Computed values

Crystal & Space group & Case & Theory & Result \\
\hline
Y$_{2}$Ga$_{2}$AlInN$_{6}$ & P1, #1 & uniaxial [001] strain of -0.75% & DFT (LDA) & hole mass (harmonic mean over directions) 1.512 m_e; energy relative to the unstrained cell 0.330 meV/atom; uniaxial stress, positive in tension -0.989 GPa \\
YMnCo & Imma, #74 & (001) biaxial strain, ε = -2% & DFT (PBEsol) & net magnetic moment 0.78 μB per atom \\